At the DFT (r2SCAN) level, a Zn atom (bonded to 4 O; 2.67 Å from the defect) at an O vacancy (charge +2; the missing O was bonded to 1 Ga and 3 Zn; nearest metals Ga at 2.0 Å, Zn at 2.1 Å, Zn at 2.7 Å, Zn at 2.8 Å and Ga at 3.4 Å) in amorphous 1:3:6 indium-gallium-zinc oxide (remark: not checked against measurements; a learned potential made the glass; without the cell's charged background, about 0.2 eV higher per unit of positive charge; with the core hole its sign may differ) shows an initial-state chemical shift of the Zn 1s binding energy from its mean in the defect-free film of 0.53 eV and a Zn 1s BE shift (initial state only, same atom, defective minus pristine) of 0.51 eV.
According to DFT (r2SCAN), a Zn atom (bonded to 3 O; 3.85 Å from the defect) at an O vacancy (charge 0; the missing O was bonded to 1 In and 3 Zn; nearest metals Zn at 1.7 Å, In at 1.8 Å, Zn at 2.1 Å, Zn at 2.2 Å and Zn at 3.2 Å) in a-InZnO (In:Zn = 1:5) (remark: not checked against measurements; a learned potential made the glass; includes a lasting rearrangement of the glass; with the core hole its sign may differ) has an initial-state chemical shift of the Zn 1s binding energy from its mean in the defect-free film of 0.87 eV and a Zn 1s BE shift (initial state only, same atom, defective minus pristine) of 0.09 eV.
At the DFT (r2SCAN) level, a Zn atom (bonded to 4 O; 2.32 Å from the defect) at interstitial H (charge -1; as H on metal; nearest metals Ga at 1.6 Å, Zn at 2.3 Å, Zn at 2.4 Å, Ga at 2.7 Å and Zn at 3.1 Å) in amorphous 1:3:2 indium-gallium-zinc oxide (remark: not checked against measurements; a learned potential made the glass; usually not the lowest form at this charge; without the cell's charged background, about 0.2 eV higher per unit of positive charge; with the core hole its sign may differ) shows an initial-state chemical shift of the Zn 1s binding energy from its mean in the defect-free film of 0.55 eV and a Zn 1s BE shift (initial state only, same atom, defective minus pristine) of 0.37 eV.
According to DFT (r2SCAN), a Zn atom (bonded to 3 O; to 4 O without the defect; 3.92 Å from the defect) at an O vacancy holding one H (charge -1; as H on metal; the missing O was bonded to 3 Zn; nearest metals Zn at 1.7 Å, Zn at 1.7 Å, Zn at 2.8 Å, Zn at 3.1 Å and In at 3.1 Å) in a-InZnO (In:Zn = 1:2) (remark: not checked against measurements; a learned potential made the glass; it may ionize in a larger cell; metals trap two of the electrons, and in HSE06 such forms are almost never as stable as charge +1; includes a lasting rearrangement of the glass; without the cell's charged background, about 0.2 eV higher per unit of positive charge; with the core hole its sign may differ) has an initial-state chemical shift of the Zn 1s binding energy from its mean in the defect-free film of 0.58 eV and a Zn 1s BE shift (initial state only, same atom, defective minus pristine) of 0.28 eV.
According to DFT (r2SCAN), a Zn atom (bonded to 4 O; 2.75 Å from the defect) at interstitial H (charge +1; as a hydroxyl; nearest metals Zn at 2.3 Å, Zn at 2.5 Å, Zn at 2.5 Å, Zn at 2.6 Å and Zn at 2.7 Å) in amorphous Ga-Zn oxide (Ga:Zn = 1:5) (remark: not checked against measurements; a learned potential made the glass; without the cell's charged background, about 0.2 eV higher per unit of positive charge; with the core hole its sign may differ) has an initial-state chemical shift of the Zn 1s binding energy from its mean in the defect-free film of 0.04 eV and a Zn 1s BE shift (initial state only, same atom, defective minus pristine) of 0.07 eV.
At the DFT (r2SCAN) level, a Zn atom (bonded to 4 O; 3.27 Å from the defect) at interstitial H (charge -1; as a hydroxyl; nearest metals Zn at 2.5 Å, Zn at 2.5 Å, In at 2.7 Å, Zn at 2.7 Å and Zn at 2.8 Å) in amorphous 1:1:4 indium-gallium-zinc oxide (remark: not checked against measurements; a learned potential made the glass; metals trap two of the electrons, and in HSE06 such forms are almost never as stable as charge +1; includes a lasting rearrangement of the glass; without the cell's charged background, about 0.2 eV higher per unit of positive charge; with the core hole its sign may differ) shows an initial-state chemical shift of the Zn 1s binding energy from its mean in the defect-free film of -0.32 eV and a Zn 1s BE shift (initial state only, same atom, defective minus pristine) of -0.17 eV.
At the DFT (r2SCAN) level, a Zn atom (bonded to 4 O; 2.72 Å from the defect) at interstitial H (charge -1; as a hydroxyl; nearest metals Zn at 2.4 Å, Zn at 2.5 Å, Ga at 2.6 Å, Zn at 2.7 Å and Ga at 3.2 Å) in a-GaZnO (Ga:Zn = 1:2) (remark: not checked against measurements; a learned potential made the glass; the structure isn't a minimum in HSE06; metals trap two of the electrons, and in HSE06 such forms are almost never as stable as charge +1; includes a lasting rearrangement of the glass; without the cell's charged background, about 0.2 eV higher per unit of positive charge; with the core hole its sign may differ) shows an initial-state chemical shift of the Zn 1s binding energy from its mean in the defect-free film of -0.80 eV and a Zn 1s BE shift (initial state only, same atom, defective minus pristine) of -0.28 eV.
At the DFT (r2SCAN) level, a Zn atom (bonded to 4 O; to 5 O without the defect; 2.57 Å from the defect) at an O vacancy (charge +2; the missing O was bonded to 1 In and 3 Zn; nearest metals Zn at 1.9 Å, Zn at 2.1 Å, In at 2.5 Å, Zn at 2.6 Å and Zn at 3.1 Å) in amorphous 2:1:3 indium-gallium-zinc oxide (remark: not checked against measurements; a learned potential made the glass; without the cell's charged background, about 0.2 eV higher per unit of positive charge; with the core hole its sign may differ) shows an initial-state chemical shift of the Zn 1s binding energy from its mean in the defect-free film of -0.27 eV and a Zn 1s BE shift (initial state only, same atom, defective minus pristine) of 0.15 eV.
At the DFT (r2SCAN) level, a Zn atom (bonded to 4 O; to 5 O without the defect; 2.05 Å from the defect) at an O vacancy (charge +2; the missing O was bonded to 4 Zn; nearest metals Zn at 1.9 Å, Zn at 2.1 Å, Zn at 2.4 Å, Zn at 2.9 Å and Zn at 2.9 Å) in a-InZnO (In:Zn = 1:3) (remark: not checked against measurements; a learned potential made the glass; without the cell's charged background, about 0.2 eV higher per unit of positive charge; with the core hole its sign may differ) shows an initial-state chemical shift of the Zn 1s binding energy from its mean in the defect-free film of 0.19 eV and a Zn 1s BE shift (initial state only, same atom, defective minus pristine) of 0.17 eV.